Computed values

Calculations on Ca2BiTaO6 (space group R-3) with PBEsol yield a K0 of 134 GPa.

Calculations on Li2Mg2AsP (space group P-4m2) (1 + 1 superlattice) with LDA yield a K0 of 56 GPa.

Calculations on zinc blende gallium nitride (P = 6 GPa) with PBEsol yield a K0 of 214 GPa. As measured, GaN (hexagonal) at ambient pressure has a bulk modulus of 210 GPa (derived from measured elastic constants, Brillouin scattering).

With PBEsol, we obtain for La6MoSe12 (space group R-3) a K0 of 47 GPa.

With PET-OMAD-S (machine-learned potential), we obtain for Al2GeSe (space group I-42d) a K0 of 58 GPa.

With PET-OMAD-S (machine-learned potential), we obtain for SrZrO2Te (space group P4mm) a K0 of 87 GPa.

With PET-OMat-S (machine-learned potential), we obtain for BeCd4SeTe4 (space group Imm2) a K0 of 40 GPa.

With BEEF-vdW, we obtain for Rb6Au4BrCl (space group I4/mmm) a K0 of 12 GPa.

Calculations on AlGaN2 (space group Pmc21) with r2SCAN yield a K0 of 205 GPa.

With PBEsol, we obtain for SrHfSe3 (strontium hafnium selenide) (space group P-1) a K0 of 35 GPa.

With PBEsol, we obtain for BaCaSi4 (space group C222_1) a K0 of 62 GPa.

With PBEsol, we obtain for Y2In2Se3S3 (space group P1) a K0 of 63 GPa.